the reaction CH2CNHC* → CH2CNC* + H* on Co/Si-terminated CoSi(100) was studied in rev-vdW-DF2 (remark: this method missed its lab check), where its activation barrier from the adsorbed reactant equals 1.42 eV.
A Zn atom (bonded to 4 O; 2.88 Å from the defect) at an O vacancy (charge +2; the missing O was bonded to 2 In and 2 Zn; nearest metals Zn at 1.8 Å, In at 2.3 Å, Zn at 2.9 Å, In at 2.9 Å and Zn at 3.2 Å) in amorphous phase of In-Ga-Zn-O with 2:1:2 cation stoichiometry was studied in HSE06 on r²SCAN geometries (remark: such values missed their lab check; a learned potential made the glass), where its quadrupole coupling C_Q of ⁶⁷Zn equals -14.9 MHz.
Within HSE06, Li on Ge's site in diamond-cubic Ge (Fd-3m) (charge -1, 2 unpaired electrons) (remark: rough, as its electronic state depends on the k-points) is found to have a distance from Li to Ge (the nearest Ge) of 2.40 Å and a distance from Li to Ge (the 2nd to 4th nearest Ge) of 2.43 Å.
The v_N defect in wurtzite aluminum nitride (charge +1, atom: Al with 3 N at 1.87 to 1.88 Å, 1.9 Å from the defect) was studied in PBEsol ΔSCF on r²SCAN geometries (remark: such values missed their lab check, which had only other elements), where its core-level Al 2p binding-energy shift (relative to the perfect crystal) equals 0.72 eV.
Within HSE06-D3(BJ)//r²SCAN+rVV10 with a ωB97M-V cluster correction, the reaction H2(g) + Br* → H* + HBr(g) (exchange with a surface group; the two bonds swap partners) at a surface Si atom on bromine-covered silicon (111) surface (1.15 nm² surface cell) (remark: not checked against measurements) is found to have a reaction energy (from the separated reactants to the separated products) of 0.75 eV, a reaction energy (from the separated reactants to the adsorbed products, before desorption) of 0.48 eV and a desorption energy of the gaseous product of 0.26 eV.
Within LC-ωPBE-D3(BJ)/SMD//B3LYP-D4, the aqueous oxidation of the Si-Si bond of Si(SiH3)(OH)2-SiH3 (a cluster model of silicon) by peracetic acid with HF (3 further explicit waters, etchant at 1 mol/L, its parts already together, multistep oxidation) (remark: this method missed its lab check; the change with temperature is unreliable) is found to have a log10 of the Eyring rate per bond in s⁻¹ (80 °C, 1 mol/L of preassociated etchant) of -2.5.
The reaction thiophene → C4H4S* (with its ring open) on clean Ru(0001) (1.01 nm² supercell, gas pressure 10 Pa) was studied in transition-state theory on rev-vdW-DF2//r²SCAN+rVV10 (remark: this method missed its lab check on sticking probabilities), where its log10 of the net rate per site in s⁻¹, ignoring competing reactions (150 °C) equals 4.4, its log10 of the net rate per site in s⁻¹, ignoring competing reactions (250 °C) equals 4.4, its log10 of the net rate per site in s⁻¹, ignoring competing reactions (350 °C) equals 4.4 and its log10 of the net rate per site in s⁻¹, ignoring competing reactions (450 °C) equals 4.3.
The Mo_Cd defect in zinc-blende cadmium sulphide was studied in DD-RSH-CAM, where its distance from the Mo atom to its nearest neighbour, S (charge +2) equals 2.30 Å, its displacement of the Mo atom from the lattice site (charge +2) equals 0.04 Å, its distance from the Mo atom to its nearest neighbour, S (charge +1) equals 2.39 Å, its displacement of the Mo atom from the lattice site (charge +1) equals 0.09 Å, its distance from the Mo atom to its nearest neighbour, S (charge 0) equals 2.47 Å and its displacement of the Mo atom from the lattice site (charge 0) equals 0.04 Å.
Within rev-vdW-DF2//r²SCAN+rVV10, the reaction O-MoCl4* + NH3 → O-MoCl3(NH2)* + HCl (co-reactant's ligand exchange; following O-H* + MoCl5 → O-MoCl4* + HCl; the grafted Mo is bonded to one O of the surface) on α-cristobalite SiO2(101) with 4.9 single silanols per nm² (1.63 nm² cell) (remark: not checked against measurements) is found to have an adsorption energy before reaction (negative if bound) of -1.38 eV, a reaction energy (from the separated reactants to the separated products) of 0.38 eV, a reaction energy (from the separated reactants to the separated products, at the best site found) of 0.07 eV, a reaction energy (from the separated reactants to the adsorbed products, before desorption) of -0.11 eV and a desorption energy of the gaseous product of 0.49 eV.
Within PBEsol (partly with r²SCAN force constants) + T-matrix and Boltzmann transport, H on O's site in α-Al2O3 (R-3c) (charge +1, no free-carrier scattering, averaged over directions) (remark: the same calculation in r2SCAN missed its lab check on dopants that give free carriers; the defect's scattering is probably a little low) is found to have a lattice thermal conductivity at 300 K (1e17 defects/cm³) of 36.5 W/(m K), a lattice thermal conductivity at 300 K (1e18 defects/cm³) of 36.4 W/(m K), a lattice thermal conductivity at 300 K (1e19 defects/cm³) of 36.1 W/(m K), a lattice thermal conductivity at 300 K (1e20 defects/cm³) of 33.3 W/(m K) and a lattice thermal conductivity at 300 K (1e21 defects/cm³) of 22.6 W/(m K).
Within DD-RSH-CAM, Bi on Y's site in cubic Y2O3 (Ia-3) (on the 8a site with 6 O neighbours at a mean 2.28 Å) (remark: a further charge may be stable) is found to have a highest stable charge of 2 e and a lowest stable charge of -2 e.
An O atom (bonded to 3 Al at 1.68 to 1.98 Å; 2.6 Å from the defect's centre; 2.9 Å into the amorphous Al2O3 from the interface at the Ga face (0001) of GaN) at an O vacancy (charge +2; 4.8 Å into the amorphous Al2O3 from the interface at the Ga face (0001) of GaN) in a stack of Al2O3 on GaN(0001) was studied in HSE06 ΔSCF (remark: atoms' shifts narrowly missed their lab check; one small model of the interface; the glass has partly ordered; includes a wider rearrangement of the stack; not converged with the cell's size), where its core-level O 1s binding-energy shift (relative to the mean line inside the amorphous Al2O3 without the defect) equals 0.68 eV.
An In atom (bonded to 5 O at 2.09 to 2.19 Å) in amorphous InGaZnO₄ quenched at 270 K/ps (defect-free quenched configuration #5) was studied in r²SCAN with semicore states (remark: such values missed their lab check, which had only other elements; a learned potential made the glass; the sign means little, as η is near 1), where its quadrupole coupling C_Q of ¹¹⁵In equals -214 MHz.
the gas-phase ion-pair formation e⁻ + GaCl2Br → GaCl2⁺ + Br⁻ + e⁻ was studied in ωB97M-V//ωB97X-D3(BJ) (remark: not checked against measurements), where its thermochemical threshold energy at 0 K equals 8.36 eV.
Within r²SCAN, Ti at the Σ11 (332)[1-10] symmetric tilt grain boundary in bcc Mo (substituting for Mo 0.7 Å from the boundary plane, one solute atom per 0.93 nm²) (remark: this method missed its lab check) is found to have a segregation energy from a substitutional site in bulk Mo (negative if bound) of 0.59 eV.
An O atom (of a hydroxyl; neighbours In at 2.14 Å (which has 6 O), In at 2.34 Å (6 O), In at 2.43 Å (5 O); H at 0.969 Å; 0.97 Å from the defect) at interstitial H (charge +1; as a hydroxyl; nearest metals In at 2.5 Å, In at 2.8 Å, In at 2.9 Å, In at 3.1 Å and In at 3.1 Å) in amorphous phase of In-Ga-Zn-O with 3:1:1 cation stoichiometry (broadened by 1 eV, energy scale aligned to the experimental peak of ZnO) was studied in r²SCAN with half a core hole (remark: not checked against measurements; a learned potential made the glass), where its peak cross-section of the O K-edge absorption (1st of 4 peaks) equals 0.92 Mb, its peak cross-section of the O K-edge absorption (2nd of 4 peaks) equals 0.91 Mb, its peak cross-section of the O K-edge absorption (3rd of 4 peaks) equals 0.97 Mb and its peak cross-section of the O K-edge absorption (4th of 4 peaks) equals 0.57 Mb.